Computed values

Formula; System; Method; Remark; Result
hydroxylated hexagonal La2O3(0001) (10.0 OH/nm²); "O atom (in HO2; bonded to H and O, and to La of the surface; donating an H bond to O) of the adsorbed product of the step OH* + H2O2 → OOH* + H2O, coverage 0.83 per nm²"; r2SCAN on r2SCAN+rVV10 geometries; "one of several forms of this termination; the surface is metastable, as it has a lower form; the product may have lower forms"; ground-state QTAIM charge of O -0.75 e
Mo(110)-(2×1)-O (θ = 1/2, 3-fold hollow sites); "surface O atom (bonded to 3 Mo, and to Mo of the adsorbate; 0.1 Å above the adsorbate-free surface's top heavy atom) beside intact adsorbed MoOCl4, coverage 0.89 per nm²"; r2SCAN on r2SCAN+rVV10 geometries; "partly dissociated, with a bond stretched by over 18%; at best metastable, as a reacted form is lower"; "ground-state QTAIM charge of O -1.14 e; final-state partial charge on O from Bader analysis, including the charge of the core hole -0.78 e"